Simulation summary

According to r2SCAN, an Y atom occupying a Hf lattice site adjacent to a Ti atom occupying a Hf lattice site in monoclinic HfO2 (defect charge of -1) (remark: such values missed their lab check) has an initial-state O 1s binding-energy shift from the perfect crystal (one atom 0.7 Å from the defect's centre) of 0.10 eV, an initial-state O 1s binding-energy shift from the perfect crystal (one atom 2.3 Å from the defect's centre) of 0.02 eV, an initial-state O 1s binding-energy shift from the perfect crystal (one atom 2.4 Å from the defect's centre) of 0.09 eV, an initial-state O 1s binding-energy shift from the perfect crystal (one atom 2.5 Å from the defect's centre) of -0.38 eV, an initial-state O 1s binding-energy shift from the perfect crystal (one atom 3.0 Å from the defect's centre, the 3rd highest in value of 3 sorts there) of -0.58 eV and an initial-state O 1s binding-energy shift from the perfect crystal (one atom 3.0 Å from the defect's centre, the 2nd highest in value of 3 sorts there) of -0.44 eV.
According to r2SCAN, a Zr atom occupying an Al lattice site adjacent to a C atom occupying an O lattice site in α-Al2O3 (R-3c) (defect charge of +1) (remark: such values missed their lab check) has an initial-state O 1s binding-energy shift from the perfect crystal (one atom 2.1 Å from the defect's centre) of 0.13 eV, an initial-state O 1s binding-energy shift from the perfect crystal (mean over 2 atoms 2.3 Å from the defect's centre) of 0.51 eV, an initial-state O 1s binding-energy shift from the perfect crystal (one atom 2.4 Å from the defect's centre) of 1.87 eV, an initial-state O 1s binding-energy shift from the perfect crystal (one atom 2.5 Å from the defect's centre) of 0.69 eV, an initial-state O 1s binding-energy shift from the perfect crystal (one atom 2.8 Å from the defect's centre) of 0.55 eV and an initial-state O 1s binding-energy shift from the perfect crystal (one atom 2.9 Å from the defect's centre) of 0.23 eV.
According to r2SCAN, a La vacancy adjacent to an Y atom occupying a La lattice site in hexagonal La2O3 (P-3m1) (defect charge of -3) (remark: such values missed their lab check) has an initial-state O 1s binding-energy shift from the perfect crystal (one atom 3.8 Å from the defect's centre, the higher in value of 2 sorts there) of -0.53 eV, an initial-state O 1s binding-energy shift from the perfect crystal (mean over 2 atoms 4.0 Å from the defect's centre) of -0.43 eV, an initial-state O 1s binding-energy shift from the perfect crystal (one atom 4.4 Å from the defect's centre) of -0.23 eV, an initial-state O 1s binding-energy shift from the perfect crystal (one atom 4.9 Å from the defect's centre) of -0.54 eV and an initial-state O 1s binding-energy shift from the perfect crystal (one atom 5.2 Å from the defect's centre) of -0.23 eV.